| crystal | symmetry | functional | crystal density [g cm⁻³] | E_hull (compound itself excluded from the hull) [meV/atom] | atomisation energy per atom [eV/atom] | density of states at the Fermi level [per eV per atom] |
|---|---|---|---|---|---|---|
| orthorhombic Sc2OsB2 | Immm | r²SCAN | 7.83 | 85 | 6.34 | 0.49 |